{"formula": "the reactant complex of the gas-phase reaction Al(CH3)3 + Si(NH2)4 → Al(NHSi(NH2)3)(CH3)2 + CH4", "case": "singlet; second reactant: a molecular model of an amino group; surface modeled: silicon nitride", "xc": "ωB97X-D3(BJ)", "Al–C distance (bond broken in the reaction) [Å]": 1.98, "Al–C Mayer BO (bond cleaved in the reaction)": 1.04, "H–N distance (bond broken in the reaction) [Å]": 1.02, "H–N Mayer BO (bond cleaved in the reaction)": 0.91, "Al-N internuclear distance for the bond formed in going from reactants to products [Å]": 2.07, "Al–N Mayer BO (bond made in the reaction)": 0.51}
{"formula": "gaseous AlMe2(OH)⁻", "case": "doublet, anion of: hydroxodimethylaluminium", "xc": "ωB97X-D3(BJ)", "remark": "the ion is at best metastable", "center–ligand internuclear distance R(Al–C) [Å]": 2.000, "distance between Al and O [Å]": 1.774, "C–Al–C valence angle [deg]": 112, "min ∠C-Al-O [deg]": 109, "∠(C–Al–O)_max [deg]": 113}
{"formula": "the transition state of the gas-phase reaction Al(CH3CH(CH3)O)(CH3)2 + SiH3NHSiH3 → Al(CH3CH(CH3)O)(N(SiH3)2)(CH3) + CH4", "case": "singlet path; second reactant: a molecular model of an imide bridge; surface modeled: silicon nitride", "xc": "ωB97X-D3(BJ)", "length of the breaking Al–C bond [Å]": 2.11, "Mayer bond order of the breaking Al–C bond": 0.69, "length of the breaking H–N bond [Å]": 1.29, "Mayer bond order of the breaking H–N bond": 0.37, "Al-N distance (forming bond) [Å]": 1.95, "Mayer bond order between the bond-forming Al and N atoms": 0.57}
{"formula": "gaseous AlMe(OMe)2⁺", "case": "doublet, cation of: dimethoxo(methyl)aluminium", "xc": "ωB97X-D3(BJ)", "center–ligand internuclear distance R(Al–C) [Å]": 1.905, "shortest centre–ligand Al–O bond distance [Å]": 1.648, "longest center-to-ligand Al–O distance [Å]": 1.902, "min ∠C-Al-O [deg]": 113, "∠(C–Al–O)_max [deg]": 146, "O–Al–O valence angle [deg]": 101}
{"formula": "AlH(C2H5)2···BH2CH2CH3 product complex formed by gas-phase ligand exchange between Al(C2H5)3 and BH3", "case": "total electron spin 0", "xc": "ωB97X-D3(BJ)", "Al–C distance (bond broken in the reaction) [Å]": 3.43, "Al–C Mayer BO (bond cleaved in the reaction)": 0.00, "B–H distance (bond broken in the reaction) [Å]": 1.30, "B–H Mayer BO (bond cleaved in the reaction)": 0.52, "Al-H internuclear distance for the bond formed in going from reactants to products [Å]": 1.75, "Al–H Mayer BO (bond made in the reaction)": 0.43}
{"formula": "gaseous AlMe2(SMe)", "xc": "PBE0-D3(BJ)", "d(Al-C), centre to ligand [Å]": 1.948, "d(Al-S), centre to ligand [Å]": 2.186, "q_IAO of the central Al [e]": 1.01, "QTAIM charge on the central Al [e]": 2.27}
{"formula": "gas-phase ligand-exchange intermediate (reactants Ga(C2H5)3 + Al(CH3)3, products Ga(C2H5)2(CH3) + Al(C2H5)(CH3)2)", "case": "on the singlet surface, new bonds made with the old ones still present", "xc": "ωB97X-D3(BJ)", "Al-C internuclear distance for the bond formed in going from reactants to products [Å]": 2.16, "Al–C Mayer BO (bond made in the reaction)": 0.54}
{"formula": "gas-phase ligand-exchange intermediate (reactants Al(C2H5)3 + AlH3, products AlH(C2H5)2 + AlH2(C2H5))", "case": "on the singlet surface, new bonds made with the old ones still present", "xc": "ωB97X-D3(BJ)", "Al–C distance (bond broken in the reaction) [Å]": 2.17, "Al–C Mayer BO (bond cleaved in the reaction)": 0.54, "Al–H distance (bond broken in the reaction) [Å]": 1.71, "Al–H Mayer BO (bond cleaved in the reaction)": 0.49, "Al-H internuclear distance for the bond formed in going from reactants to products [Å]": 1.74, "Al–H Mayer BO (bond made in the reaction)": 0.44}
{"formula": "gaseous AlMe2I", "xc": "PBE0-D3(BJ)", "d(Al-C), centre to ligand [Å]": 1.942, "d(Al-I), centre to ligand [Å]": 2.496, "q_IAO of the central Al [e]": 0.97, "QTAIM charge on the central Al [e]": 2.25}
{"formula": "bimolecular gas-phase exchange RhCl3 + Al(CH3)3 → Rh(CH3)Cl2 + Al(CH3)2Cl", "xc": "ωB97X-D3(BJ)", "R_Al–C (reacting bond in reactant 2) [Å]": 1.96, "Mayer bond order (MBO) of the reactive Al–C bond in the second reactant": 1.05, "aluminum partial charge in reactant 2 (Hirshfeld scheme) [e]": 0.59}
{"formula": "gaseous AlMeI2", "case": "name: diiodo(methyl)aluminium", "xc": "ωB97X-D3(BJ)", "distance between Al and C [Å]": 1.932, "center–ligand internuclear distance R(Al–I) [Å]": 2.445, "min ∠C-Al-I [deg]": 121, "∠(C–Al–I)_max [deg]": 122, "I–Al–I valence angle [deg]": 117}
{"formula": "gaseous AlMe2Cl(NH2Me)", "xc": "PBE0-D3(BJ)", "d(Al-C), centre to ligand [Å]": 1.961, "d(Al-Cl), centre to ligand [Å]": 2.170, "d(Al-N), centre to ligand [Å]": 2.041, "q_IAO of the central Al [e]": 1.05, "QTAIM charge on the central Al [e]": 2.37}
{"formula": "gaseous AlMe(Me-amd)⁻", "case": "singlet, anion of: (N,N'-dimethylacetamidinato)(methyl)aluminium", "xc": "ωB97X-D3(BJ)", "center–ligand internuclear distance R(Al–C) [Å]": 2.043, "center–ligand internuclear distance R(Al–N) [Å]": 2.062, "C–Al–N interatomic angle [deg]": 99, "N–Al–N valence angle [deg]": 64}
{"formula": "gas-phase ligand-exchange intermediate (reactants Rh(CH2CHCH2)(CO)2 + AlH3, products RhH(CO)2 + AlH2(CH2CHCH2))", "case": "on the singlet surface, new bonds made with the old ones still present", "xc": "ωB97X-D3(BJ)", "Al-C internuclear distance for the bond formed in going from reactants to products [Å]": 2.03, "Al–C Mayer BO (bond made in the reaction)": 0.89}
{"formula": "an intermediate of the gas-phase ligand exchange Pt(CH3)2(cod) + AlH3 → PtH(CH3)(cod) + AlH2(CH3)", "case": "singlet, with both the old and the new bonds; cod: 1,5-cyclooctadiene", "xc": "ωB97X-D3(BJ)", "Al-C internuclear distance for the bond formed in going from reactants to products [Å]": 2.07, "Al–C Mayer BO (bond made in the reaction)": 0.73}
{"formula": "gaseous Al(vinyl)2", "case": "name: divinylaluminium", "xc": "ωB97X-D3(BJ)", "center–ligand internuclear distance R(Al–C) [Å]": 1.958, "C–Al–C valence angle [deg]": 119}
{"formula": "the reactant complex of the gas-phase ligand exchange Ru(C2H5)Cp(CO)2 + AlH3 → RuH(C2H5)(CO)2 + AlH2Cp", "case": "singlet", "xc": "ωB97X-D3(BJ)", "Al-C internuclear distance for the bond formed in going from reactants to products [Å]": 3.09, "Al–C Mayer BO (bond made in the reaction)": 0.08}
{"formula": "gaseous AlMe2(OSiH3)", "case": "name: dimethyl(siloxo)aluminium", "xc": "ωB97X-D3(BJ)", "center–ligand internuclear distance R(Al–C) [Å]": 1.946, "distance between Al and O [Å]": 1.702, "C–Al–C valence angle [deg]": 125, "min ∠C-Al-O [deg]": 117, "∠(C–Al–O)_max [deg]": 118}
{"formula": "transition state of the gas-phase ligand exchange MoH2Cp2 + AlH3 → MoH3Cp + AlH2Cp", "case": "reaction step 2 of 2 on the singlet potential energy surface", "xc": "ωB97X-D3(BJ)", "Al-C internuclear distance for the bond formed in going from reactants to products [Å]": 1.97, "Al–C Mayer BO (bond made in the reaction)": 0.99}
{"formula": "gaseous AlMe2(Me-amd)⁻", "case": "doublet, anion of: (N,N'-dimethylacetamidinato)dimethylaluminium", "xc": "ωB97X-D3(BJ)", "remark": "the ion is at best metastable", "center–ligand internuclear distance R(Al–C) [Å]": 2.003, "center–ligand internuclear distance R(Al–N) [Å]": 1.884, "C–Al–C valence angle [deg]": 110, "min ∠C-Al-N [deg]": 116, "∠(C–Al–N)_max [deg]": 119, "N–Al–N valence angle [deg]": 73}
{"formula": "the product complex of the gas-phase ligand exchange Al(CH3CH(CH3)O)(CH3)2 + AlCl3 → Al(CH3CH(CH3)O)(CH3)Cl + Al(CH3)Cl2", "case": "singlet", "xc": "ωB97X-D3(BJ)", "Al–C distance (bond broken in the reaction) [Å]": 4.38, "Al–C Mayer BO (bond cleaved in the reaction)": 0.00, "Al–Cl distance (bond broken in the reaction) [Å]": 4.35, "Al–Cl Mayer BO (bond cleaved in the reaction)": 0.00, "Al-Cl internuclear distance for the bond formed in going from reactants to products [Å]": 2.11, "Al–Cl Mayer BO (bond made in the reaction)": 1.15}
{"formula": "gaseous Al(CH2tBu)Cl2⁻", "case": "doublet, anion of: dichloro(neopentyl)aluminium", "xc": "ωB97X-D3(BJ)", "center–ligand internuclear distance R(Al–C) [Å]": 2.003, "center–ligand internuclear distance R(Al–Cl) [Å]": 2.220, "min ∠C-Al-Cl [deg]": 105, "∠(C–Al–Cl)_max [deg]": 108, "Cl–Al–Cl valence angle [deg]": 106}
{"formula": "transition state of the gas-phase ligand exchange Al(CH3CH(CH3)O)(CH3)2 + Si2H6 → AlH(CH3CH(CH3)O)(CH3) + CH3SiH2SiH3", "case": "S = 0 pathway", "xc": "ωB97X-D3(BJ)", "length of the breaking Al–C bond [Å]": 2.08, "Mayer bond order of the breaking Al–C bond": 0.63, "length of the breaking Si–H bond [Å]": 1.70, "Mayer bond order of the breaking Si–H bond": 0.43, "Al-H distance (forming bond) [Å]": 1.66, "Mayer bond order between the bond-forming Al and H atoms": 0.47}
{"formula": "pre-reaction complex of the gas-phase ligand exchange Pt(CH2CHCH2)2 + AlCl3 → Pt(CH2CHCH2)Cl + Al(CH2CHCH2)Cl2", "case": "total electron spin 0", "xc": "ωB97X-D3(BJ)", "Al-C internuclear distance for the bond formed in going from reactants to products [Å]": 3.21, "Al–C Mayer BO (bond made in the reaction)": 0.04}